{"formula": "CoFeGe₂Zr", "sg": "I-4m2, #119", "xc": "DFT (r2SCAN)", "mean Bader charge (Zr) [e]": 1.57, "mean Bader charge (Fe) [e]": 0.25, "mean Bader charge (Co) [e]": -0.12, "mean Bader charge (Ge) [e]": -0.85}
{"formula": "Rh2PtSb", "sg": "P4/mmm", "xc": "DFT (r2SCAN)", "mean Bader charge (Rh) [e]": -0.17, "mean Bader charge (Pt) [e]": -0.54, "mean Bader charge (Sb) [e]": 0.87}
{"formula": "johachidolite AlB₃CaO₇", "xc": "DFT (r2SCAN)", "mean Bader charge (Ca) [e]": 1.67, "mean Bader charge (Al) [e]": 2.59, "mean Bader charge (B) [e]": 2.43, "mean Bader charge (O) [e]": -1.65}
{"formula": "Cu₃NiO₆", "sg": "Cmmm, #65", "xc": "r2SCAN+U", "mean Bader charge (Cu) [e]": 1.39, "mean Bader charge (Ni) [e]": 1.45, "mean Bader charge (O) [e]": -0.94}
{"formula": "Pd₄Pt₂Zn", "sg": "C2/m, #12", "xc": "DFT (r2SCAN)", "mean Bader charge (Pd) [e]": -0.05, "mean Bader charge (Pt) [e]": -0.21, "mean Bader charge (Zn) [e]": 0.63}
{"formula": "C₁₈H₁₆N₂S₂", "sg": "P-1, #2", "xc": "r2SCAN+rVV10", "mean Bader charge (C) [e]": 0.02, "mean Bader charge (H) [e]": 0.05, "mean Bader charge (N) [e]": -0.68, "mean Bader charge (S) [e]": 0.09}
{"formula": "ZnPt2O6", "sg": "P-31m", "xc": "DFT (r2SCAN)", "mean Bader charge (Zn) [e]": 1.45, "mean Bader charge (Pt) [e]": 1.80, "mean Bader charge (O) [e]": -0.84}
{"formula": "InO₆SbZn₂", "sg": "C2/c, #15", "xc": "DFT (r2SCAN)", "mean Bader charge (Zn) [e]": 1.34, "mean Bader charge (In) [e]": 1.98, "mean Bader charge (Sb) [e]": 3.02, "mean Bader charge (O) [e]": -1.28}
{"formula": "Cs₄F₇Y", "sg": "C2/m, #12", "xc": "DFT (r2SCAN)", "mean Bader charge (Cs) [e]": 0.90, "mean Bader charge (Y) [e]": 2.37, "mean Bader charge (F) [e]": -0.86}
{"formula": "Co₃Li₄MnO₁₆P₄", "sg": "Pm, #6", "xc": "r2SCAN+U", "mean Bader charge (Li) [e]": 0.91, "mean Bader charge (Co) [e]": 1.48, "mean Bader charge (Mn) [e]": 1.60, "mean Bader charge (P) [e]": 3.86, "mean Bader charge (O) [e]": -1.57}
{"formula": "IrLa₂Mg₄Rh", "sg": "Amm2, #38", "xc": "DFT (r2SCAN)", "mean Bader charge (La) [e]": 1.19, "mean Bader charge (Mg) [e]": 1.06, "mean Bader charge (Rh) [e]": -3.16, "mean Bader charge (Ir) [e]": -3.47}
{"formula": "MgRh₆W", "sg": "P4/mmm, #123", "xc": "DFT (r2SCAN)", "mean Bader charge (Mg) [e]": 1.61, "mean Bader charge (W) [e]": 1.16, "mean Bader charge (Rh) [e]": -0.46}
{"formula": "C₁₅H₁₃ClN₂O₂", "sg": "P-1, #2", "xc": "r2SCAN+rVV10", "mean Bader charge (C) [e]": 0.20, "mean Bader charge (H) [e]": 0.10, "mean Bader charge (O) [e]": -1.20, "mean Bader charge (N) [e]": -0.83, "mean Bader charge (Cl) [e]": -0.25}
{"formula": "Fe₂H₃KMo₂O₁₀", "sg": "C2/m, #12", "xc": "r2SCAN+U", "mean Bader charge (K) [e]": 0.88, "mean Bader charge (Fe) [e]": 1.54, "mean Bader charge (Mo) [e]": 2.75, "mean Bader charge (O) [e]": -1.13, "mean Bader charge (H) [e]": 0.63}
{"formula": "Cr₄CuMnSe₈", "sg": "F-43m, #216", "xc": "DFT (r2SCAN)", "mean Bader charge (Cu) [e]": 0.50, "mean Bader charge (Mn) [e]": 1.15, "mean Bader charge (Cr) [e]": 1.25, "mean Bader charge (Se) [e]": -0.83}
{"formula": "CaCuGe₂Pt", "sg": "I-4m2, #119", "xc": "DFT (r2SCAN)", "mean Bader charge (Ca) [e]": 1.43, "mean Bader charge (Pt) [e]": -1.07, "mean Bader charge (Cu) [e]": -0.02, "mean Bader charge (Ge) [e]": -0.17}
{"formula": "La3PSe2", "sg": "P-3m1", "xc": "r2SCAN+rVV10", "mean Bader charge (La) [e]": 1.60, "mean Bader charge (P) [e]": -1.85, "mean Bader charge (Se) [e]": -1.48}
{"formula": "Cu₂FePd₂", "sg": "C2/m, #12", "xc": "DFT (r2SCAN)", "mean Bader charge (Fe) [e]": 0.71, "mean Bader charge (Pd) [e]": -0.43, "mean Bader charge (Cu) [e]": 0.08}
{"formula": "BiCu₇O₁₂", "sg": "Im-3, #204", "xc": "DFT (r2SCAN)", "mean Bader charge (Bi) [e]": 2.03, "mean Bader charge (Cu) [e]": 1.40, "mean Bader charge (O) [e]": -0.99}
{"formula": "CuLa₂Zn", "sg": "Fm-3m, #225", "xc": "DFT (r2SCAN)", "mean Bader charge (La) [e]": 1.18, "mean Bader charge (Cu) [e]": -1.20, "mean Bader charge (Zn) [e]": -1.15}
{"formula": "HfTiZnZr", "sg": "P4mm, #99", "xc": "DFT (r2SCAN)", "mean Bader charge (Hf) [e]": -0.12, "mean Bader charge (Zr) [e]": 0.54, "mean Bader charge (Ti) [e]": 0.72, "mean Bader charge (Zn) [e]": -1.14}
{"formula": "Ba2DyCu3O7", "sg": "Pmmm", "xc": "DFT (r2SCAN)", "mean Bader charge (Ba) [e]": 1.55, "mean Bader charge (Dy) [e]": 2.20, "mean Bader charge (Cu) [e]": 1.11, "mean Bader charge (O) [e]": -1.24}
{"formula": "BaGe₂IrSn", "sg": "I4mm, #107", "xc": "DFT (r2SCAN)", "mean Bader charge (Ba) [e]": 1.24, "mean Bader charge (Ir) [e]": -1.09, "mean Bader charge (Sn) [e]": 0.02, "mean Bader charge (Ge) [e]": -0.08}
{"formula": "Ba₈IrPd₃", "sg": "C222, #21", "xc": "DFT (r2SCAN)", "mean Bader charge (Ba) [e]": 0.87, "mean Bader charge (Ir) [e]": -1.93, "mean Bader charge (Pd) [e]": -1.59}
{"formula": "Ba₇Br₂Cl₁₂", "sg": "P-6, #174", "xc": "r2SCAN+rVV10", "mean Bader charge (Ba) [e]": 1.61, "mean Bader charge (Br) [e]": -0.82, "mean Bader charge (Cl) [e]": -0.80}
{"formula": "ThCr2Si2-type As₂LaNi₂", "xc": "DFT (r2SCAN)", "mean Bader charge (La) [e]": 1.55, "mean Bader charge (Ni) [e]": -0.07, "mean Bader charge (As) [e]": -0.71}
{"formula": "InLa₂NiO₆", "sg": "P2₁/c, #14", "xc": "r2SCAN+U", "mean Bader charge (La) [e]": 2.15, "mean Bader charge (Ni) [e]": 1.46, "mean Bader charge (In) [e]": 1.92, "mean Bader charge (O) [e]": -1.28}
{"formula": "La6Cu6O17", "sg": "C2/m", "xc": "DFT (r2SCAN)", "mean Bader charge (La) [e]": 2.16, "mean Bader charge (Cu) [e]": 1.19, "mean Bader charge (O) [e]": -1.18}
{"formula": "Co₈La₃P₈Y", "sg": "P4/mmm, #123", "xc": "DFT (r2SCAN)", "mean Bader charge (La) [e]": 1.55, "mean Bader charge (Y) [e]": 1.72, "mean Bader charge (Co) [e]": 0.06, "mean Bader charge (P) [e]": -0.86}
{"formula": "Al₃Sc₂W", "sg": "P6₃/mmc, #194", "xc": "DFT (r2SCAN)", "mean Bader charge (Sc) [e]": 1.49, "mean Bader charge (W) [e]": -3.79, "mean Bader charge (Al) [e]": 0.27}
{"formula": "NpMgPd6", "sg": "P4/mmm", "xc": "DFT (r2SCAN)", "mean Bader charge (Np) [e]": 1.53, "mean Bader charge (Mg) [e]": 1.61, "mean Bader charge (Pd) [e]": -0.52}
{"formula": "Bi₃Rh₄SnSr₂", "sg": "P-4m2, #115", "xc": "DFT (r2SCAN)", "mean Bader charge (Sr) [e]": 1.42, "mean Bader charge (Rh) [e]": -0.78, "mean Bader charge (Sn) [e]": 0.25, "mean Bader charge (Bi) [e]": 0.01}